Compound	System	Theory	Remark	Result
amorphous-phase InGaZnO4	Zn atom (bonded to 4 O; 2.44 Å from the defect) at interstitial H (charge -1; as a hydroxyl; nearest metals Zn at 2.4 Å, Zn at 2.4 Å, Zn at 2.5 Å, In at 2.7 Å and Ga at 2.8 Å)	r2SCAN meta-GGA	not checked against measurements; a learned potential made the glass; metals trap two of the electrons, and in HSE06 such forms are almost never as stable as charge +1; includes a lasting rearrangement of the glass; without the cell's charged background, about 0.2 eV higher per unit of positive charge; with the core hole its sign may differ	Zn 1s BE shift (initial state only) vs. mean Zn BE of the defect-free film 0.05 eV; initial-state zinc 1s core-electron binding energy minus that of the same atom without the defect 0.10 eV
amorphous GaZnO_x (Ga/Zn = 1/5)	Zn atom (bonded to 4 O; 3.45 Å from the defect) at interstitial H (charge +1; as a hydroxyl; nearest metals Zn at 2.4 Å, Zn at 2.6 Å, Zn at 2.6 Å, Zn at 2.6 Å and Zn at 2.7 Å)	r2SCAN meta-GGA	not checked against measurements; a learned potential made the glass; without the cell's charged background, about 0.2 eV higher per unit of positive charge; with the core hole its sign may differ	Zn 1s BE shift (initial state only) vs. mean Zn BE of the defect-free film 0.58 eV; initial-state zinc 1s core-electron binding energy minus that of the same atom without the defect -0.01 eV
amorphous InZnO_x (In/Zn = 1/3)	Zn atom (bonded to 4 O; 3.37 Å from the defect) at an O vacancy holding one H (charge -1; as H on metal; the missing O was bonded to 1 In and 3 Zn; nearest metals In at 1.4 Å, Zn at 1.8 Å, Zn at 2.1 Å, Zn at 2.7 Å and Zn at 3.3 Å)	r2SCAN meta-GGA	not checked against measurements; a learned potential made the glass; it may ionize in a larger cell; metals trap two of the electrons, and in HSE06 such forms are almost never as stable as charge +1; without the cell's charged background, about 0.2 eV higher per unit of positive charge; with the core hole its sign may differ	Zn 1s BE shift (initial state only) vs. mean Zn BE of the defect-free film -0.09 eV; initial-state zinc 1s core-electron binding energy minus that of the same atom without the defect 0.11 eV
amorphous In-Ga-Zn-O (In:Ga:Zn = 5:1:3)	Zn atom (bonded to 4 O; 3.24 Å from the defect) at an O vacancy holding two H (charge 0; as two H on metals; the missing O was bonded to 2 In and 1 Zn; nearest metals In at 2.1 Å, In at 2.1 Å, Zn at 2.2 Å, In at 3.2 Å and Zn at 3.2 Å)	r2SCAN meta-GGA	not checked against measurements; a learned potential made the glass; with the core hole its sign may differ	Zn 1s BE shift (initial state only) vs. mean Zn BE of the defect-free film 0.08 eV; initial-state zinc 1s core-electron binding energy minus that of the same atom without the defect -0.11 eV
amorphous InZnO_x (In/Zn = 1/1)	Zn atom (bonded to 4 O; 3.73 Å from the defect) at an O vacancy holding one H (charge +1; as H on metal; the missing O was bonded to 2 In and 1 Zn; nearest metals Zn at 1.9 Å, In at 1.9 Å, In at 2.1 Å, Zn at 3.4 Å and Zn at 3.5 Å)	r2SCAN meta-GGA	not checked against measurements; a learned potential made the glass; without the cell's charged background, about 0.2 eV higher per unit of positive charge; with the core hole its sign may differ	Zn 1s BE shift (initial state only) vs. mean Zn BE of the defect-free film 0.17 eV; initial-state zinc 1s core-electron binding energy minus that of the same atom without the defect 0.08 eV
amorphous In-Ga-Zn oxide (In:Ga:Zn = 1:1:2)	Zn atom (neighbours O at 1.92, 1.94, 2.00 and 2.05 Å; nearest metal Zn at 2.90 Å), defect-free, quenched sample 6	r2SCAN meta-GGA	not checked against measurements; a learned potential made the glass	Zn 1s BE shift (initial state only) vs. mean Zn BE of the defect-free film 0.12 eV
amorphous In-Ga-Zn-O (In:Ga:Zn = 2:1:3)	Zn atom (bonded to 4 O; 3.28 Å from the defect) at interstitial H (charge -1; as a hydroxyl; nearest metals In at 2.5 Å, Zn at 2.7 Å, In at 2.8 Å, In at 2.8 Å and In at 3.1 Å)	r2SCAN meta-GGA	not checked against measurements; a learned potential made the glass; it may ionize in a larger cell; metals trap two of the electrons, and in HSE06 such forms are almost never as stable as charge +1; includes a lasting rearrangement of the glass; without the cell's charged background, about 0.2 eV higher per unit of positive charge; with the core hole its sign may differ	Zn 1s BE shift (initial state only) vs. mean Zn BE of the defect-free film 0.10 eV; initial-state zinc 1s core-electron binding energy minus that of the same atom without the defect -0.02 eV
amorphous In-Ga-Zn-O (In:Ga:Zn = 3:1:2)	Zn atom (bonded to 4 O; 3.45 Å from the defect) at interstitial H (charge -1; as a hydroxyl; nearest metals Zn at 2.2 Å, In at 2.5 Å, In at 2.7 Å, Ga at 3.3 Å and Ga at 3.3 Å)	r2SCAN meta-GGA	not checked against measurements; a learned potential made the glass; the structure isn't a minimum in HSE06; it may ionize in a larger cell; metals trap two of the electrons, and in HSE06 such forms are almost never as stable as charge +1; includes a lasting rearrangement of the glass; without the cell's charged background, about 0.2 eV higher per unit of positive charge; with the core hole its sign may differ	Zn 1s BE shift (initial state only) vs. mean Zn BE of the defect-free film 0.47 eV; initial-state zinc 1s core-electron binding energy minus that of the same atom without the defect 0.67 eV
amorphous GaZnO_x (Ga/Zn = 1/2)	Zn atom (bonded to 4 O; 3.74 Å from the defect) at interstitial H (charge -1; as a hydroxyl; nearest metals Ga at 2.3 Å, Ga at 2.5 Å, Ga at 2.6 Å, Zn at 3.1 Å and Zn at 3.1 Å)	r2SCAN meta-GGA	not checked against measurements; a learned potential made the glass; metals trap two of the electrons, and in HSE06 such forms are almost never as stable as charge +1; without the cell's charged background, about 0.2 eV higher per unit of positive charge; with the core hole its sign may differ	Zn 1s BE shift (initial state only) vs. mean Zn BE of the defect-free film -0.46 eV; initial-state zinc 1s core-electron binding energy minus that of the same atom without the defect -0.05 eV